We ran DFT (r2SCAN) on a (001)-oriented dititanium nitride surface in P42/mnm (anti-rutile-type structure, 18.1 Å slab, relaxed in the 1×1 cell, cut between atomic planes 1.51 Å apart, with Ti and N outermost on both sides, for the N atom 1.38 Å below the outermost atom) (remark: r2SCAN probably overstates the clean faces' magnetism) and found that its z − z_bulk (z along the outward surface normal) is 0.09 Å, its lateral displacement relative to the bulk-terminated position is 0.00 Å, its q_Bader is -2.08 e, its nearest N–Ti separation is 2.063 Å and its local magnetic moment is 0.02 Bohr magnetons.

We ran ωB97M-V/SMD//B3LYP-D4 on In–O bond cleavage in InF2(H2O)-OIn(OH)2(H2O) (a cluster model of In2O3) by OH⁻ in aqueous solution (3 further explicit waters, etchant at 1 mol/L, hydrolysis) (remark: this method missed its lab check; the metal has fewer neighbors than in many solids, so may react far more easily than its film; the metal may hold too few waters; ωB97M-V's barriers on metals are below measured ones; forms with a further bridge, which can be much lower, were left out) and found that its Gibbs free energy of activation ΔG‡ at 25 °C for the greatest climb from the reactants or any previously reached minimum is 31.7 kJ mol⁻¹ and its common logarithm of the transition-state theory (TST) rate per bond per second in 1 molar etchant at 25 °C is 7.2.

We ran r2SCAN-D4//ωB97X-D3(BJ) on TiF4 + CH3CH2OH → Ti(CH3CH2O)F3 + HF (gas-phase protonolysis) (remark: the same calculation in ωB97M-V missed its lab check on transition metals' reaction enthalpies) and found that its 298 K reaction enthalpy is 21.0 kJ mol⁻¹.

We ran LAK on r2SCAN geometries on an O atom (bonded to 2 Ga and 1 Zn; 3.07 Å from the defect) at an O vacancy holding two H (charge +2; as one H on metal and a hydroxyl; the missing O was bonded to 3 Ga and 1 Zn; nearest metals Ga at 1.8 Å, Ga at 2.0 Å, Ga at 2.4 Å, Zn at 2.7 Å and Ga at 3.5 Å) in amorphous mixed oxide of indium, gallium and zinc in the atomic proportions 1:4:1 (remark: such values missed their lab check; a learned potential made the glass) and found that its C_Q(¹⁷O) is 5.48 MHz.

We ran binary-encounter-Bethe (BEB) theory on G0W0 levels//ωB97X-D3(BJ) on gaseous TeH(OtBu) (name: (tert-butoxo)hydridotellurium) (remark: not checked against measurements) and found that its total electron-impact ionization cross section Q_ion(70 eV) is 19.1 Å², its total electron-impact ionization cross section Q_ion(100 eV) is 18.3 Å², its total electron-impact ionization cross section Q_ion(200 eV) is 14.3 Å², its total electron-impact ionization cross section Q_ion(500 eV) is 8.25 Å² and its total electron-impact ionization cross section Q_ion(1000 eV) is 4.97 Å².

We ran r2SCAN with semicore states on a Ga atom (bonded to 4 O at 1.84 to 1.87 Å) in amorphous Ga-Zn oxide (Ga:Zn = 2:1) (defect-free, quenched sample 8) (remark: such values missed their lab check; a learned potential made the glass) and found that its ⁷¹Ga quadrupole coupling constant (C_Q) is 15.5 MHz.

We ran TASK on a Si monovacancy near the interface between Al2O3 and Si(001) (1.8 Å into the Si from interface 2, the lower (001) face of Si against Al2O3, at a site bonded to 4 Si) (remark: one site in one model; one charge is only metastable; the defect moves or rebonds away from this site; includes a wider rearrangement of the stack; not converged with the cell's size; the same calculation in HSE06 missed its lab check) and found that its (+2/0) charge transition level above the Si VBM is -0.62 eV.

When the band of the symmetric Mo-F stretch of F bonded to Ir and Mo (mixed with the Ir-Mo stretch of Mo bonded to five F and Ir; skeletal bend at Mo bonded to five F and Ir; the lower in wavenumber of 2 such; one mode per cell) at the reacting site after the step MoF6 → MoF5* + F* on bare iridium (111) substrate (1.0 nm² cell) is calculated with DFT-PBEsol (remark: such values missed their lab check in r2SCAN+rVV10; the product may have lower forms), the wave number (harmonic) is 303 cm^-1.

When the complex formed by gallium at the silicon position and potassium in an interstitial position in α-quartz silicon dioxide in P3221 (charge +1, spin 1/2, about C1 symmetry, nucleus: Si with 4 O at 1.59 to 1.63 Å, 3.89 Å from the atom with the most spin) is calculated with r2SCAN on HSE06 geometries (remark: HSE06, which gave the structure, may spread the hole too far; the isotropic part lacks core polarization), the isotropic HFCC of ²⁹Si is 3.73 MHz and the axial component b of the ²⁹Si hyperfine tensor (A∥ = a + 2b) is -0.48 MHz.

We ran DFT (LDA) on wurtzite GaN with Zn on 16.7% of the cation sites and Si on 16.7% of the cation sites ((0001) film at -2% biaxial strain, one quasi-random Ga32Zn8Si8N48 cell, uniform polarization reversal through the layered hexagonal structure) (remark: the same calculation in r2SCAN+rVV10 missed its lab check; real films switch at far lower fields) and found that its intrinsic Ec from the steepest slope of the path (forward) is 54.7 MV/cm and its Ec,int from the path's maximum slope, backward direction is 56.3 MV/cm.

When an In atom (bonded to 6 O at 2.06 to 2.30 Å) in amorphous In-Zn-O with In:Zn = 5:1 (defect-free, quenched sample 6) is calculated with r2SCAN with semicore states (remark: such values missed their lab check, which had only other elements; a learned potential made the glass), the quadrupole coupling constant C_Q of ¹¹⁵In is -155 MHz.

When the reaction Al* + 3 F* + CF3COOH(g) → Al vacancy + AlF2(CF3COO)(g) + HF(g) at a top Al atom (originally bonded to 6 F) on α-AlF3(01-12) at its sixfold-coordinated site (1.92 nm² cell) is calculated with r2SCAN+rVV10 (remark: this method missed its lab check on which materials etch), the overall reaction energy per atom removed is 5.52 eV.